Calculated properties

We ran r2SCAN on Ba₂H₃Cl (space group P-3m1, trigonal) and found that its volume is 21 Å3/atom.
We ran r2SCAN+rVV10 on Cs₂SiSeS₂ (space group C2/m, monoclinic) and found that its occupation n_5p per Cs atom is 6.0, its centroid of the occupied Cs 5p PDOS (E_VBM = 0) is -7.73 eV, its occupation n_3p per Si atom is 2.2, its occupation n_4p per Se atom is 4.9, its centroid of the occupied Se 4p PDOS (E_VBM = 0) is -1.09 eV and its occupation n_3p per S atom is 4.9.
When KNpTiO5 (space group C2/c) is calculated with r2SCAN shifted to the HSE06 gap, the index of refraction at 14° to the a-axis for a wavelength of 589 nm is 1.93, the n (E ∥ b, λ = 589 nm) is 2.01 and the refractive index at 589 nm at 11° to the c axis is 2.11.
We ran r2SCAN on Sc₆IrP₂ (space group P-62m, hexagonal) and found that its Fermi-level DOS projected onto Sc 3d orbitals (per eV per Sc atom) is 0.62, its Fermi-level DOS projected onto Ir 5d orbitals (per eV per Ir atom) is 0.20 and its Fermi-level DOS projected onto P 3p orbitals (per eV per P atom) is 0.051.
We ran r2SCAN on Cu6TaVSe8 (space group P-4m2) and found that its V quadrupolar coupling constant C_Q (absolute value) is 0.307 MHz and its highest ν_NQR(V) is 0.066 MHz.
We ran r2SCAN on Ba₂Pd₆CuSi (space group C2/m, monoclinic) and found that its ε_2^inter(3 eV) is 11 and its ε_2^inter(5 eV) is 4.7.
When Sr3Ga2NbO9 (space group P-3m1) is calculated with r2SCAN (remark: metallic, and in good metals electrons carry most of the heat), the B/G ratio is 1.92, the v_l is 7.06 km s⁻¹, the transverse acoustic velocity is 3.91 km s⁻¹, the Debye velocity is 4.36 km s⁻¹, the T_Debye is 564 K and the minimum lattice thermal conductivity κ_min is 1.6 W m⁻¹ K⁻¹.
We ran r2SCAN+U on CuMnTeO6 (space group Pc) and found that its Mn quadrupolar coupling constant C_Q (absolute value) is 14.4 MHz, its highest ν_NQR(Mn) is 4.26 MHz, its Te-site V_zz is -2.77 ×10²¹ V/m² and its η_Q(Te) is 0.89.
When Y₃Te₄ (space group Pbam, orthorhombic) is calculated with r2SCAN+rVV10, the mean Bader charge on yttrium atoms is 1.75 e and the mean Bader charge on tellurium atoms is -1.31 e.
When CaRhIn (space group Pnma, orthorhombic) is calculated with r2SCAN, the bulk elastic modulus is 78 GPa.
We ran r2SCAN+U on β-bismuth ferrite (space group Pnma, orthorhombic) and found that its mean Bader basin volume V_Bader of Bi is 16.4 Å3, its mean Bader basin volume V_Bader of Fe is 7.5 Å3 and its mean Bader basin volume V_Bader of O is 12.1 Å3.
We ran r2SCAN+rVV10 on AgZrCl₆ (space group C2/m, monoclinic) and found that its Zr–Cl nearest-neighbor distance is 2.41 Å and its Ag–Cl nearest-neighbor distance is 2.48 Å.